Calculated properties

Q: What does r2SCAN give for BaScF6 in R-3m?
A: The hyperbolic bandwidth is 1.00 eV and the mean interband ε″ (800–2500 nm) is 1.4.

Q: What does r2SCAN give for Pd₂Te₂Se in P2₁/m?
A: The hyperbolic bandwidth is 0.00 eV and the mean interband ε″ (800–2500 nm) is 48.

Q: What does r2SCAN give for Ti2RuAl3 in P63/mmc?
A: The hyperbolic bandwidth is 0.00 eV and the mean interband ε″ (800–2500 nm) is 41.

Task: estimate the r2SCAN result for Sc₂Rh₁₂Si₇ in P-3.
Answer: hyperbolic bandwidth 0.00 eV and mean interband ε″ (800–2500 nm) 46

Task: estimate the r²SCAN+rVV10 result for Ca₄Pt₃Bi₈ in P-4m2.
Answer: hyperbolic bandwidth 0.00 eV and mean interband ε″ (800–2500 nm) 47

Task: estimate the r2SCAN result for Sc₆HfZr₅ in C2/m.
Answer: hyperbolic bandwidth 0.00 eV and mean interband ε″ (800–2500 nm) 41

Q: What does r2SCAN give for La3Rh2AgIn3 in P-62m?
A: The hyperbolic bandwidth is 0.00 eV and the mean interband ε″ (800–2500 nm) is 32.

Task: estimate the r2SCAN result for HfPd₈ in I4/mmm.
Answer: hyperbolic bandwidth 0.00 eV and mean interband ε″ (800–2500 nm) 39

Task: estimate the r2SCAN result for Ag₂ZnIn₂ in C2/c.
Answer: hyperbolic bandwidth 0.00 eV and mean interband ε″ (800–2500 nm) 62

Task: estimate the r2SCAN result for Y4AuZn3 in P4/mmm.
Answer: hyperbolic bandwidth 0.00 eV and mean interband ε″ (800–2500 nm) 26

Task: estimate the r2SCAN result for CaAuAl in Pnma.
Answer: hyperbolic bandwidth 0.00 eV and mean interband ε″ (800–2500 nm) 41

Task: estimate the r2SCAN result for Mg₃TiPt₁₂ in P4/mmm.
Answer: hyperbolic bandwidth 0.00 eV and mean interband ε″ (800–2500 nm) 42

Task: estimate the r2SCAN result for ZnSc₄Se₂S in P2/m.
Answer: hyperbolic bandwidth 0.00 eV and mean interband ε″ (800–2500 nm) 24

Task: estimate the r²SCAN+rVV10 result for BaLaPdS₃ in Cmcm.
Answer: hyperbolic bandwidth 0.35 eV and mean interband ε″ (800–2500 nm) 3.8

Task: estimate the r²SCAN+rVV10 result for Sb2AsSe in Cm.
Answer: hyperbolic bandwidth 0.00 eV and mean interband ε″ (800–2500 nm) 39

Q: What does r2SCAN give for LaMg₃Pt in P2₁/m?
A: The hyperbolic bandwidth is 0.00 eV and the mean interband ε″ (800–2500 nm) is 48.

Q: What does r2SCAN give for Rb₂Mg₅Tl₃ in I4/mmm?
A: The hyperbolic bandwidth is 0.05 eV and the mean interband ε″ (800–2500 nm) is 19.

Q: What does r2SCAN give for Hf₃TiC₂Se₂ in P3m1?
A: The hyperbolic bandwidth is 0.00 eV and the mean interband ε″ (800–2500 nm) is 32.

Q: What does r2SCAN give for RaHg₄ in I4/mmm?
A: The hyperbolic bandwidth is 0.00 eV and the mean interband ε″ (800–2500 nm) is 26.

Task: estimate the r2SCAN result for Ni₂PdGa in P4/mmm.
Answer: hyperbolic bandwidth 0.00 eV and mean interband ε″ (800–2500 nm) 49

Q: What does r2SCAN give for La₂NiZnC in P4/mmm?
A: The hyperbolic bandwidth is 0.00 eV and the mean interband ε″ (800–2500 nm) is 33.

Q: What does r2SCAN give for Zr₂Ni₆Si in C2/m?
A: The hyperbolic bandwidth is 0.00 eV and the mean interband ε″ (800–2500 nm) is 50.

Q: What does r2SCAN give for BaCu3Si2 in C2/m?
A: The hyperbolic bandwidth is 0.00 eV and the mean interband ε″ (800–2500 nm) is 27.

Q: What does r2SCAN give for delta-AuSn in P63/mmc?
A: The hyperbolic bandwidth is 0.00 eV and the mean interband ε″ (800–2500 nm) is 42.

Task: estimate the r2SCAN result for Hf₂AgC in Cmcm.
Answer: hyperbolic bandwidth 0.00 eV and mean interband ε″ (800–2500 nm) 31

Task: estimate the r2SCAN result for Zn₂InGa₉ in I4₁/amd.
Answer: hyperbolic bandwidth 0.00 eV and mean interband ε″ (800–2500 nm) 129

Q: What does r2SCAN give for Mg₈IrZn₂ in Imm2?
A: The hyperbolic bandwidth is 0.00 eV and the mean interband ε″ (800–2500 nm) is 47.

Task: estimate the r2SCAN result for La3PdIn11 in P4/mmm.
Answer: hyperbolic bandwidth 0.00 eV and mean interband ε″ (800–2500 nm) 47

Q: What does r2SCAN give for La₂AgSn in P4/mmm?
A: The hyperbolic bandwidth is 0.00 eV and the mean interband ε″ (800–2500 nm) is 29.

Task: estimate the r2SCAN result for Sr₂PdCuAl₄ in Amm2.
Answer: hyperbolic bandwidth 0.00 eV and mean interband ε″ (800–2500 nm) 30

Task: estimate the r2SCAN result for Sr₂Zn₄In₃Ge in P-4m2.
Answer: hyperbolic bandwidth 0.00 eV and mean interband ε″ (800–2500 nm) 31

Task: estimate the r2SCAN result for Y₈AuSe₄S₃ in R-3m.
Answer: hyperbolic bandwidth 0.00 eV and mean interband ε″ (800–2500 nm) 26